First-principles data

Calculations on HfZr4TaN6 (P3m1) with LDA yield a near-Fermi-level density of states (DOS, window half-width ≈ 0.4 eV) of 0.282 states/eV per atom.

With PET-MAD-S 1.6+D3(BJ) (machine-learned potential), we obtain for GaKSi (P63/mmc) a lowest zone-center optical phonon frequency (negative if imaginary) of 58.94 1/cm.

Calculations on CuAgCd (I4mm) with r2SCAN yield a ρ(300 K) of 4.6 micro-ohm cm.

Calculations on Cd3MgSe2S2 (Cmm2) with LDA yield a volume of 24.9 Å³ per atom.